Compound & Case & Method & Remark & Result \\
\hline
I4/mmm In(110) on I-42d MgGeAs2(110) & - & r²SCAN+rVV10 with HSE06 band edges & this method failed a lab check: a barrier's change between two metals on one substrate & Schottky barrier height for electrons 0.74 eV; Schottky barrier height for holes 0.77 eV \\
C_Si at the C49-TiSi2(021)/Si(110) interface & incorporated dose: 1.19x10^14 at/cm2 & r²SCAN & the contact is strongly strained; an idealized interface; this method failed its lab check & energy on the substitutional site in the interior of Si relative to the main interface site 0.88 eV; E(Si site, 5th atomic layer of Si) − E(main interface site) 0.79 eV; E_rel (substitutional, Si atomic layer 3, main interface site = 0) 0.56 eV; E(Si site, 2nd atomic layer of Si) − E(main interface site) 0.00 eV; ΔE vs. main interface site (Si site, atomic layer 1 of Si) 0.11 eV; ΔE (interface interstitial minus main interface site) 0.01 eV \\
Zr3Tl gate on a-Al2O3 & - & r²SCAN & a learned potential made the glass; this method failed a lab check: effective work function on HfO₂ & effective work function 3.880 eV \\
6H-SiC(000-1) with a MgB2 overlayer & - & r²SCAN with HSE06 band edges & this method failed its lab check & Schottky barrier height for electrons 1.54 eV; Schottky barrier height for holes 1.37 eV \\